Formula & experimental value & Theory & Remark & Electron barrier [eV] & Hole barrier [eV] \\
\hline
MoSSe monolayer (S side down) supported on Au(100) & - & r2SCAN+rVV10 with HSE06 band edges & this method failed a lab check: a barrier's change between two contacts, against spectra & 0.516 & 1.43 \\
film of Fm$\bar{3}$m TiN(100) on I$\bar{4}$2d MgGeAs$_{2}$(001) & - & r2SCAN+rVV10 with HSE06 band edges & this method failed a lab check: a barrier's change between two metals on one substrate & 1.27 & 0.242 \\
film of P2$_{1}$/m TaSe$_{3}$(001) on Pca2$_{1}$ HfO$_{2}$(100), coincidence cell 2 & - & r2SCAN+rVV10 with HSE06 band edges & this method failed a lab check: a barrier's change between two metals on one substrate & 2.62 & 3.42 \\
Fm-3m Al(100) on C2/c Li3TaO4(001) & - & r2SCAN+rVV10 with HSE06 band edges & this method failed a lab check: a barrier's change between two metals on one substrate & 1.68 & 4.48 \\
P4/nmm TaMoN(001) on F-43m TbNiSb(110), fit 3 & - & r2SCAN+rVV10 with HSE06 band edges & this method failed a lab check: a barrier's change between two metals on one substrate; 4f levels left out & 0.145 & 0.303 \\
film of P4/mmm TaRu(101) on Fm$\bar{3}$m MgO(100) & - & r2SCAN+rVV10 with HSE06 band edges & this method failed a lab check: a barrier's change between two metals on one substrate & 2.35 & 4.34 \\
film of Fd$\bar{3}$m YRh$_{2}$(110) on P2$_{1}$/m ZrSe$_{3}$(001) & - & r2SCAN+rVV10 with HSE06 band edges & this method failed a lab check: a barrier's change between two metals on one substrate & 0.0313 & 0.915 \\
GeS monolayer supported on ZrSiTe & - & r2SCAN+rVV10 with HSE06 band edges & this method failed a lab check: a barrier's change between two contacts, against spectra & 1.72 & 0.679 \\
film of R$\bar{3}$m SrSn$_{2}$As$_{2}$(0001) on Pca2$_{1}$ ZrO$_{2}$(100) & - & r2SCAN+rVV10 with HSE06 band edges & this method failed a lab check: a barrier's change between two metals on one substrate & 1.36 & 4.14 \\
Im-3m Mo(100) on Fm-3m LiH(100) & - & r2SCAN+rVV10 with HSE06 band edges & this method failed a lab check: a barrier's change between two metals on one substrate & 0.266 & 3.70 \\
film of Im$\bar{3}$m Na(110) on C2/m AlWO$_{4}$(20$\bar{1}$) & - & r2SCAN+rVV10 with HSE06 band edges & this method failed a lab check: a barrier's change between two metals on one substrate & 0.343 & 1.99 \\
film of P6$_{3}$/mmc Mg(0001) on F$\bar{4}$3m ScAuSn(100) & - & r2SCAN+rVV10 with HSE06 band edges & this method failed a lab check: a barrier's change between two metals on one substrate & 0.260 & -0.105 \\
film of Pm$\bar{3}$m HoTl(100) on Fm$\bar{3}$m NaCl(100) & - & r2SCAN+rVV10 with HSE06 band edges & this method failed a lab check: a barrier's change between two metals on one substrate; 4f levels left out & 0.979 & 5.71 \\
Cd/ZnSe(001) interface & - & r2SCAN with HSE06 band edges & this method failed a lab check: a barrier's change between two contacts on one III–V crystal; this method failed a lab check: a barrier's change between two nitrides or other such compounds on Si or Ge & 1.07 & 1.22 \\
Ru/ZnSe(001) interface & - & r2SCAN with HSE06 band edges & this method failed a lab check: a barrier's change between two contacts on one III–V crystal; this method failed a lab check: a barrier's change between two nitrides or other such compounds on Si or Ge & 1.56 & 0.728 \\
R-3m Bi3Se4(0001) on C2 BaTi2O5(001) & - & r2SCAN+rVV10 with HSE06 band edges & this method failed a lab check: a barrier's change between two metals on one substrate & 2.69 & 0.880 \\
film of P$\bar{6}$m2 MoP(10$\bar{1}$0) on P4$_{2}$/mnm ZnF$_{2}$(100), coincidence cell 4 & - & r2SCAN+rVV10 with HSE06 band edges & this method failed a lab check: a barrier's change between two metals on one substrate & 2.25 & 3.91 \\
Fm-3m TiN(100) on R-3m AgScO2(01-12) & - & r2SCAN+rVV10 with HSE06 band edges & this method failed a lab check: a barrier's change between two metals on one substrate & 0.451 & 3.07 \\
film of Fd$\bar{3}$m HfW$_{2}$(100) on P$\bar{3}$m1 CaI$_{2}$(0001) & - & r2SCAN+rVV10 with HSE06 band edges & this method failed a lab check: a barrier's change between two metals on one substrate & 0.740 & 3.54 \\
MoTe$_{2}$ monolayer supported on Ta$_{2}$Se & - & r2SCAN+rVV10 with HSE06 band edges & this method failed a lab check: a barrier's change between two contacts, against spectra & 0.306 & 1.07 \\
film of Pnma MoGe$_{2}$(100) on P2$_{1}$/c La$_{2}$SiO$_{5}$(010) & - & r2SCAN+rVV10 with HSE06 band edges & this method failed a lab check: a barrier's change between two metals on one substrate & 2.86 & 3.38 \\
film of Im$\bar{3}$m Cr(110) on F$\bar{4}$3m GaAs(110) & Cr on GaAs: Schottky barrier for electrons = 0.81 eV (n-type, C-V), Schottky barrier for holes = 0.56 eV (single crystal, (100) face, p-type, I-V) & r2SCAN+rVV10 with HSE06 band edges & this method failed a lab check: a barrier's change between two metals on one substrate & 0.339 & 0.967 \\
film of I4$_{1}$md NbAs(103) on Pnma Sr$_{2}$Ge(001) & - & r2SCAN+rVV10 with HSE06 band edges & this method failed a lab check: a barrier's change between two metals on one substrate & 0.495 & 0.288 \\
film of Fm$\bar{3}$m HfN(100) on P$\bar{3}$m1 ZrSe$_{2}$(0001) & - & r2SCAN+rVV10 with HSE06 band edges & this method failed a lab check: a barrier's change between two metals on one substrate & 0.129 & 0.716 \\
film of Fm$\bar{3}$m Pd(111) on Ima2 Ca$_{2}$Ga$_{2}$O$_{5}$(010) & - & r2SCAN+rVV10 with HSE06 band edges & this method failed a lab check: a barrier's change between two metals on one substrate & 1.63 & 2.38 \\
WSi2 on BP(001) & - & r2SCAN with HSE06 band edges & this method failed a lab check: a barrier's change between two contacts on one III–V crystal; this method failed a lab check: a barrier's change between two nitrides or other such compounds on Si or Ge & 0.922 & 1.03 \\
Ti/InGaP$_{2}$(110) interface & - & r2SCAN with HSE06 band edges & this method failed a lab check: a barrier's change between two contacts on one III–V crystal; this method failed a lab check: a barrier's change between two nitrides or other such compounds on Si or Ge & 0.859 & 0.874 \\
Pm-3m ScPt(110) on Fm-3m MgO(100) & - & r2SCAN+rVV10 with HSE06 band edges & this method failed a lab check: a barrier's change between two metals on one substrate & 2.26 & 4.43 \\
film of P$\bar{3}$m1 HfTe$_{2}$(0001) on F$\bar{4}$3m ZnS(110) & - & r2SCAN+rVV10 with HSE06 band edges & this method failed a lab check: a barrier's change between two metals on one substrate & 1.53 & 1.87 \\
Pnma NiSi(111) on R-3m SnSb2Te4(0001) & - & r2SCAN+rVV10 with HSE06 band edges & this method failed a lab check: a barrier's change between two metals on one substrate & -0.0717 & 0.290 \\
Sc$_{3}$Si$_{5}$/Si(111) interface & - & r2SCAN with HSE06 band edges & - & 0.172 & 0.947 \\
film of Pm$\bar{3}$m LaPd$_{3}$(100) on Fd$\bar{3}$m ZnCr$_{2}$O$_{4}$(100) & - & r2SCAN+rVV10 with HSE06 band edges & this method failed a lab check: a barrier's change between two metals on one substrate & 2.17 & 2.09 \\